First-principles data

## (2×1)-reconstructed Si(100) surface with one Si–OH and one Si–H per dimer, all Si–OH on the same side of the row, N atom (in C12H33HfN4; bonded to 2 C and Hf; accepting an H bond from O; one of 3 alike) of reacted Hf(NEtMe)4 (turned into C12H33HfN4 (with H from the slab, on O)), surface coverage 0.42 nm⁻²
HSE06 ΔSCF on r2SCAN+rVV10 geometries results
remark: not checked against measurements; other products may be lower
core-level N 1s binding-energy shift (relative to N bonded to 2 C and Hf in gaseous Hf(NEtMe)4): -0.69 eV

## beta-trisilicon tetranitride (space group P63/m, hexagonal), phosphorus replacing silicon neighboring phosphorus replacing silicon (P_Si–P_Si), charge 0, atom: N with 1 P at 1.54 Å and 1 Si at 1.67 Å, 1.5 Å from the defect
PBEsol ΔSCF on r2SCAN geometries results
remark: such values missed their lab check
core-level N 1s binding-energy shift (relative to the same site in the perfect crystal): -1.14 eV
core-level N 1s binding-energy shift (relative to the mean over N's sites in the perfect crystal): -1.43 eV

## hydroxylated α-Al2O3(0001), with 15.3 bridging OH per nm², N atom (bonded to 2 C and Zr; accepting an H bond from O; one of 3 alike) of intact adsorbed Zr(NMe2)4, coverage 0.73 per nm²
HSE06 ΔSCF on r2SCAN+rVV10 geometries results
remark: not checked against measurements
core-level N 1s binding-energy shift (relative to N bonded to 2 C and Zr in gaseous Zr(NMe2)4): -0.91 eV

## Al2O3-covered GaN(0001), N atom (bonded to 1 H at 1.02 Å and 3 Ga at 1.95 Å; 1.1 Å into the GaN from the interface at the N face (000-1) of GaN) in a stack
r2SCAN ΔSCF on HSE06 geometries results
remark: atoms' shifts narrowly missed their lab check; one small model of the interface; the glass has partly ordered
core-level N 1s binding-energy shift (relative to the mean line inside the GaN): 0.94 eV

## am-HfO2 with a surface OH concentration of 6.7 per nm², N atom (in C8H25HfN4; bonded to 2 C and Hf; one of 2 alike) of reacted Hf(NMe2)4 (turned into C8H25HfN4 (with H from the slab, on Hf and O)), surface coverage 0.84 nm⁻²
PBEsol ΔSCF on r2SCAN+rVV10 geometries results
remark: not checked against measurements; one small patch, and a learned potential made the glass; other products may be lower
core-level N 1s binding-energy shift (relative to N bonded to 2 C and Hf in gaseous Hf(NMe2)4): -0.65 eV

## Ru(0001)-(1×1)-H with H in all fcc hollows, N atom (in C8H25N4Ti, which has no bond to the surface; bonded to H, 2 C and Ti) of reacted Ti(NMe2)4 (turned into C8H25N4Ti (with H from the slab, with no bond to the surface)), surface coverage 0.99 nm⁻²
r2SCAN ΔSCF on r2SCAN+rVV10 geometries results
remark: not checked against measurements; other products may be lower; the hole is probably overscreened in this small cell; a charge-transfer final state, so the main line may lie higher
core-level N 1s binding-energy shift (relative to N bonded to 2 C and Ti in gaseous Ti(NMe2)4, after adding the adsorbate-free surface's work function): 3.02 eV
final-state (screening) part of the N 1s shift (relative to N bonded to 2 C and Ti in gaseous Ti(NMe2)4, after adding the adsorbate-free surface's work function): -1.19 eV

## SiO2 (amorphous, dried, strained and exposed Si, free OH: 1.4/nm²), N atom (bonded to 2 N) of intact adsorbed benzotriazole, surface coverage 0.69 nm⁻²
HSE06 ΔSCF on r2SCAN+rVV10 geometries results
remark: not checked against measurements; one small patch, and a learned potential made the glass; the surface is metastable, as it has a lower form; less sure, as electrons probably drifted into a level that the hole pulls down
core-level N 1s binding-energy shift (relative to N bonded to 2 N in gaseous benzotriazole): 1.76 eV

## Ir(111), with a quarter layer of O in fcc hollows (2×2), N atom (bonded to 2 C and Sn; one of 2 alike) of intact adsorbed Sn(NMe2)4, coverage 0.98 per nm²
RPBE ΔSCF on r2SCAN+rVV10 geometries results
remark: not checked against measurements; partly dissociated, with a bond stretched by over 18%
core-level N 1s binding-energy shift (relative to N bonded to 2 C and Sn in gaseous Sn(NMe2)4, after adding the adsorbate-free surface's work function): -0.52 eV

## wurtzite aluminium nitride, silver replacing aluminum (Ag_Al), charge -2, atom: N with 3 Al at 1.80 to 1.81 Å and 1 Ag at 2.24 Å, 2.2 Å from the defect
PBEsol ΔSCF on r2SCAN geometries results
remark: such values missed their lab check
core-level N 1s binding-energy shift (relative to the perfect crystal): -1.93 eV

## coherently strained Al0.25Ga0.75N on GaN(0001), N atom (bonded to 1 Al at 1.90 Å and 3 Ga at 1.96 Å; 6.1 Å into the Al0.25Ga0.75N from the interface at the Ga face (0001) of GaN) in a stack
r2SCAN ΔSCF on HSE06 geometries results
remark: atoms' shifts narrowly missed their lab check; one small model of the interface; the alloy is an ordered stand-in; includes this model's interface dipole
core-level N 1s binding-energy shift (relative to the mean line inside the GaN): -0.03 eV

## clean anatase TiO2(101) surface, N atom (in C6H18HfN3; bonded to 2 C and Hf, and to Ti of the surface; one of 2 alike) of the adsorbed product of the step Hf(NMe2)4 → Hf(NMe2)3* + NMe2*, surface coverage 0.86 nm⁻²
HSE06 ΔSCF on r2SCAN+rVV10 geometries results
remark: not checked against measurements; the product may have lower forms
core-level N 1s binding-energy shift (relative to N bonded to 2 C and Hf in gaseous Hf(NMe2)4): 0.57 eV

## bare Cu(111), N atom (bonded to H, and to 3 Cu of the surface) of intact adsorbed NH, coverage 1.14 per nm²
PBEsol ΔSCF on r2SCAN+rVV10 geometries results
remark: not checked against measurements
core-level N 1s binding-energy shift (relative to N bonded to 3 H in gaseous NH3, after adding the adsorbate-free surface's work function): -3.96 eV

## ZrO2(-111) (monoclinic, hydroxylated, bridging OH at 4.5 nm⁻²), N atom (bonded to 2 C and Si, and to Zr of the surface) of intact adsorbed SiMe3(NMe2), surface coverage 0.75 nm⁻²
HSE06 ΔSCF on r2SCAN+rVV10 geometries results
remark: not checked against measurements; a bond of the surface opens
core-level N 1s binding-energy shift (relative to N bonded to 2 C and Si in gaseous SiMe3(NMe2)): -0.14 eV

## Si3N4 on polar-face Al0.25Ga0.75N, N atom (bonded to 3 Ga at 1.88 Å; 5.6 Å from the defect's centre; 0.8 Å into the Al0.25Ga0.75N from the interface at the N face (000-1) of Al0.25Ga0.75N) at an N vacancy (charge -1; 2.3 Å into the amorphous Si3N4 from the interface at the N face (000-1) of Al0.25Ga0.75N) in a stack
HSE06 ΔSCF results
remark: atoms' shifts narrowly missed their lab check; one small model of the interface; includes a wider rearrangement of the stack; a bond of the stack has broken
core-level N 1s binding-energy shift (relative to the mean line inside the Al0.25Ga0.75N without the defect): -0.94 eV

## SiO2/Si3N4 (model 2), N atom (bonded to 3 Si at 1.73 to 1.78 Å; 6.6 Å into the amorphous Si3N4 from the interface) in a stack
r2SCAN ΔSCF on HSE06 geometries results
remark: atoms' shifts narrowly missed their lab check; one small model of the interface
core-level N 1s binding-energy shift (relative to the mean line inside the amorphous Si3N4): -0.28 eV

## amorphous Al2O3 on amorphous Si3N4, N atom (bonded to 2 Si at 1.61 to 1.64 Å with an angle of 116°; 4.1 Å into the amorphous Si3N4 from the interface) in a stack
r2SCAN ΔSCF on HSE06 geometries results
remark: atoms' shifts narrowly missed their lab check; one small model of the interface
core-level N 1s binding-energy shift (relative to the mean line inside the amorphous Si3N4): -2.03 eV

## Al2O3-covered Al0.25Ga0.75N(0001), N atom (bonded to 2 Al at 1.88 to 1.90 Å and 2 Ga at 1.95 to 1.98 Å; 1.0 Å into the Al0.25Ga0.75N from the interface at the N face (000-1) of Al0.25Ga0.75N) in a stack
r2SCAN ΔSCF on HSE06 geometries results
remark: atoms' shifts narrowly missed their lab check; one small model of the interface; the glass has partly ordered
core-level N 1s binding-energy shift (relative to the mean line inside the Al0.25Ga0.75N): -0.10 eV

## adsorbate-free Rh(111), N atom (bonded to H and 2 C, and to Rh of the surface) of intact adsorbed HNMe2, surface coverage 1.01 nm⁻²
PBEsol ΔSCF on r2SCAN+rVV10 geometries results
remark: not checked against measurements
core-level N 1s binding-energy shift (relative to N bonded to H and 2 C in gaseous HNMe2, after adding the adsorbate-free surface's work function): 0.24 eV

## bare amorphous InGaZnO4 substrate, N atom (bonded to 2 C and Zr, and to Zn of the surface) of intact adsorbed Zr(NMe2)4, surface coverage 0.86 nm⁻²
PBEsol ΔSCF on r2SCAN+rVV10 geometries results
remark: not checked against measurements; one small patch, and a learned potential made the glass; partly dissociated, with a bond stretched by over 18%
core-level N 1s binding-energy shift (relative to N bonded to 2 C and Zr in gaseous Zr(NMe2)4): 1.44 eV

## wurtzite GaN (space group P63mc), vacancy of Ga next to a vacancy of N, charge -2, atom: N with 3 Ga at 1.85 to 1.86 Å, 2.1 Å from the defect
PBEsol ΔSCF on r2SCAN geometries results
remark: such values missed their lab check
core-level N 1s binding-energy shift (relative to the perfect crystal): -2.10 eV

## Si4O5N2 on Si(001), N atom (bonded to 3 Si at 1.70 to 1.72 Å; 4.7 Å from the defect's centre; 3.7 Å into the amorphous Si4O5N2 from the interface) at interstitial H (charge -1; 4.2 Å into the amorphous Si4O5N2 from the interface) in a stack
PBEsol ΔSCF on HSE06 geometries results
remark: atoms' shifts narrowly missed their lab check; one small model of the interface
core-level N 1s binding-energy shift (relative to the mean line inside the amorphous Si4O5N2 without the defect): -0.27 eV
initial-state part of the N 1s shift (relative to the mean line inside the amorphous Si4O5N2 without the defect): -0.45 eV
final-state (screening) part of the N 1s shift (relative to the mean line inside the amorphous Si4O5N2 without the defect): 0.18 eV

## CoSi2(111) (bare, Si-Co-Si termination), N atom (in C6H18N3Si; bonded to 2 C and Si, and to Si of the surface; one of 2 alike) of reacted SiH(NMe2)3 (split into C6H18N3Si (on Co and Si) and H (on Co)), surface coverage 0.91 nm⁻²
PBEsol ΔSCF on r2SCAN+rVV10 geometries results
remark: not checked against measurements; other products may be lower
core-level N 1s binding-energy shift (relative to N bonded to 2 C and Si in gaseous SiH(NMe2)3, after adding the adsorbate-free surface's work function): 1.03 eV

## Mo(110)-(2×1) with 0.5 ML of O in threefold hollow sites, N atom (in C2H6N; bonded to 2 C, and to 2 Mo of the surface) of reacted ZrCp(NMe2)3 (split into C9H17N2Zr (on Mo and O) and C2H6N (on Mo)), surface coverage 0.89 nm⁻²
r2SCAN ΔSCF on r2SCAN+rVV10 geometries results
remark: not checked against measurements; other products may be lower
core-level N 1s binding-energy shift (relative to N bonded to 2 C and Zr in gaseous ZrCp(NMe2)3, after adding the adsorbate-free surface's work function): 0.43 eV
initial-state part of the N 1s shift (relative to N bonded to 2 C and Zr in gaseous ZrCp(NMe2)3, after adding the adsorbate-free surface's work function): 2.65 eV
final-state (screening) part of the N 1s shift (relative to N bonded to 2 C and Zr in gaseous ZrCp(NMe2)3, after adding the adsorbate-free surface's work function): -2.22 eV

## clean (100)-oriented TiN surface, N atom (bonded to 2 C, and to Ti of the surface) of intact adsorbed imidazole, surface coverage 0.86 nm⁻²
r2SCAN ΔSCF on r2SCAN+rVV10 geometries results
remark: not checked against measurements; the hole is probably overscreened in this small cell
core-level N 1s binding-energy shift (relative to N bonded to 2 C in gaseous imidazole, after adding the adsorbate-free surface's work function): -1.67 eV
final-state (screening) part of the N 1s shift (relative to N bonded to 2 C in gaseous imidazole, after adding the adsorbate-free surface's work function): -3.32 eV

## cubic boron nitride, native boron interstitial (B_i), charge +3, atom: N with 5 B at 1.52 to 1.72 Å, 1.5 Å from the defect
PBEsol ΔSCF on r2SCAN geometries results
remark: such values missed their lab check
core-level N 1s binding-energy shift (relative to the perfect crystal): 3.20 eV

## clean (110)-oriented NiAl surface, N atom (bonded to 2 C, and to Al of the surface) of intact adsorbed pyridine, surface coverage 1.08 nm⁻²
r2SCAN ΔSCF on r2SCAN+rVV10 geometries results
remark: not checked against measurements
core-level N 1s binding-energy shift (relative to N bonded to 2 C in gaseous pyridine, after adding the adsorbate-free surface's work function): -0.39 eV
initial-state part of the N 1s shift (relative to N bonded to 2 C in gaseous pyridine, after adding the adsorbate-free surface's work function): 2.83 eV
final-state (screening) part of the N 1s shift (relative to N bonded to 2 C in gaseous pyridine, after adding the adsorbate-free surface's work function): -3.22 eV

## diamond-cubic germanium, substitutional nitrogen neighboring substitutional phosphorus (N_Ge–P_Ge), at the measured lattice, charge 0, atom: N with 3 Ge at 1.94 Å, part of the defect
HSE06 ΔSCF on r2SCAN geometries results
remark: such values missed their lab check; one k-point can split like atoms by about 0.3 eV
core-level N 1s binding-energy shift (relative to N on Ge's site at charge -1): 0.31 eV

## adsorbate-free W(110), N atom (in C8H22MoN4; bonded to 2 C and Mo, and to W of the surface; N-C 1.45 to 1.47 Å, N-Mo 2.20 Å, N-surface W 2.12 Å) of reacted Mo(NMe2)4 (split into C8H22MoN4 (on W) and 2 × H (on W)), surface coverage 0.88 nm⁻²
RPBE ΔSCF on r2SCAN+rVV10 geometries results
remark: not checked against measurements; other products may be lower
core-level N 1s binding-energy shift (relative to N bonded to 2 C and Mo in gaseous Mo(NMe2)4, after adding the adsorbate-free surface's work function): 0.34 eV

## amorphous HfO2 and amorphous SiO2 between TiN(001) electrodes with 1.7 more O per nm², N atom (bonded to 6 Ti at 2.09 to 2.13 Å; 3.0 Å from the defect's centre; 2.1 Å into the electrode from the electrode's outer plane against the amorphous HfO2) at O on N's site (4.2 Å into the electrode from the electrode's outer plane against the amorphous HfO2) in a stack
PBEsol ΔSCF on r2SCAN geometries results
remark: atoms' shifts narrowly missed their lab check; one small model of the interface
core-level N 1s binding-energy shift (relative to the same atom without the defect): 0.09 eV
initial-state part of the N 1s shift (relative to the same atom without the defect): 0.08 eV
final-state (screening) part of the N 1s shift (relative to the same atom without the defect): 0.01 eV

## bare RuAl(110), N atom (in H4NSi3; bonded to 3 Si) of reacted trisilylamine (split into H4NSi3 (on Al and Ru) and 5 × H (on Ru)), coverage 1.00 per nm²
r2SCAN ΔSCF on r2SCAN+rVV10 geometries results
remark: not checked against measurements; other products may be lower
core-level N 1s binding-energy shift (relative to N bonded to 3 Si in gaseous SiH3(NSi2H6), after adding the adsorbate-free surface's work function): -2.88 eV
initial-state part of the N 1s shift (relative to N bonded to 3 Si in gaseous SiH3(NSi2H6), after adding the adsorbate-free surface's work function): 0.14 eV
final-state (screening) part of the N 1s shift (relative to N bonded to 3 Si in gaseous SiH3(NSi2H6), after adding the adsorbate-free surface's work function): -3.02 eV